Computed values

Q: What does PBEsol give for the (11-20) surface of V2PdAgS4 (space group P-3m1) (6.2 Å film)?
A: The density of states within about 0.2 eV of the Fermi energy is 0.439 states/eV per atom.

Q: What does LDA give for HfMoO8V2(1 0 0) surface (space group Cmm2, no. 35) (9.8 Å slab)?
A: The density of states within about 0.2 eV of the Fermi energy is 0.391 states/eV per atom, the spin polarisation in the vicinity of the Fermi level is 16.54 % and the largest local magnetic moment (spin contribution) is 1.539 μ_B.

Q: What does r2SCAN+SOC give for a (110) slab of AlCuPt (ca. 8 Å thick, outermost copper exchanged for cobalt)?
A: The density of states within about 0.2 eV of the Fermi energy is 0.439 states/eV per atom, the largest local magnetic moment (spin contribution) is 2.115 μ_B and the maximum magnitude of the site-projected orbital moment is 0.065 μ_B.

Task: estimate the HSE06 result for AgMgZr(1 1 0) surface (space group P4/nmm, no. 129) (11.6 Å slab).
Answer: density of states within about 0.2 eV of the Fermi energy 0.588 states/eV per atom

Task: estimate the PBEsol result for the (110) surface of Ga-III (space group I4/mmm) (14.0 Å film) (remark: doubtful).
Answer: density of states within about 0.2 eV of the Fermi energy 0.431 states/eV per atom

Task: estimate the r2SCAN result for Al5Cu4Rh(1 1 0) surface (space group P4/m, no. 83) (13.9 Å slab) (remark: doubtful).
Answer: density of states within about 0.2 eV of the Fermi energy 0.299 states/eV per atom

Q: What does HSE06 give for Ag2Pd5Sc(1 0 0) surface (space group I4/mmm, no. 139) (6.0 Å slab) (remark: doubtful)?
A: The density of states within about 0.2 eV of the Fermi energy is 0.275 states/eV per atom.

Task: estimate the LDA result for Y4CTe2 (space group C2/m) (remark: doubtful: the average over energy may be far from the value at the Fermi level itself, and can even change the other way).
Answer: density of states within about 0.2 eV of the Fermi energy 0.688 states/eV per atom

Task: estimate the PBEsol+SOC result for CoPtSi (space group F-43m, no. 216).
Answer: density of states within about 0.2 eV of the Fermi energy 0.523 states/eV per atom

Task: estimate the HSE06 result for a (100) film of ZrPd2Cu (about 8 Å thick ({110} on the underlying tetragonal axes), with Ag for the outermost Cu).
Answer: density of states within about 0.2 eV of the Fermi energy 0.700 states/eV per atom

Task: estimate the r2SCAN+SOC result for the (100) surface of CaAu2GaAl (space group P4/nmm) (8.6 Å film) (remark: doubtful).
Answer: density of states within about 0.2 eV of the Fermi energy 0.370 states/eV per atom

Q: What does HSE06 give for the (10-10) surface of MgCu3Zn2 (space group P63/mmc) (7.2 Å film)?
A: The density of states within about 0.2 eV of the Fermi energy is 0.209 states/eV per atom.